Simulation summary

NaYVWO6 (space group P2_1, #4)
functional: r2SCAN+U
compression modulus: 148 GPa

titanium niobium oxide (TiNb3O6) (space group R-3, #148), temperature: 300, grain: 50
functional: Boltzmann equation in r2SCAN+U
average lattice thermal conductivity at 300 K from the Boltzmann transport equation with r2SCAN+U: 12.77 W/(m·K)
minimum over directions of the lattice thermal conductivity κl at 300 K from Boltzmann transport using r2SCAN with a Hubbard U correction: 12.07 W/(m·K)
κL,max/κL,min at 300 K from the r²SCAN+U phonon BTE: 1.17
r2SCAN+U BTE mode-averaged phonon linewidth normalized by frequency at 300 K: 1.11 %
proportion of κ_lat due to intermode phonon tunnelling at 300 K (Boltzmann transport, r²SCAN+U): 2.47 %
r2SCAN+U direction-averaged lattice thermal conductivity κL for 50 nm grains at 300 K: 4.6 W/(m·K)

SrCaAlGeO6 (space group F-43m, #216), (100) surface
functional: r2SCAN+rVV10
E_surf: 1.47 J/m²

LiMg2Ga4 (space group I4/mmm), (110) surface
functional: r²SCAN
E_surf: 0.63 J/m²

TlRh5S8 (space group P-1), temperature: 600, bands: hse06, carriers: holes, doping: 19
functional: phonons at Γ and the response to a field (r2SCAN)
relative permittivity εr (static, AMSET input): 27.8
effective polar-mode energy Epo: 8 meV

CuGaAl (space group F-43m)
functional: r²SCAN
magnetic moment: 0.00 Bohr magnetons per atom

lithium metavanadate (LiVO3) (space group R3c, #161)
functional: DD-RSH-CAM
calculated energy by which the lowest direct gap exceeds the band gap with the DD-RSH-CAM functional: 0.31 eV

lithium magnesium niobium oxide (Li2MgNb4O8) (space group P2/m, #10)
functional: r²SCAN
average volume per atom: 10.3 Å^3/atom